Formula & System & Theory & Hirshfeld charge on the Si at the reaction site in the product [e] \\
\hline
gas-phase reaction C6H5NH2 + cyclo[NHSiH2NHSiH2] → C6H5NHSiH2NHSiH2NH2 & second reactant: a molecular model of a silazane ring of two Si; surface modeled: silicon nitride & ωB97X-D3(BJ) & 0.41 \\
gas-phase reaction HCl + SiH3OSiOSiH3 → SiHCl(OSiH3)2 & second reactant: a molecular model of a twofold Si, which is a silylene; surface modeled: silica & ωB97X-D3(BJ) & 0.50 \\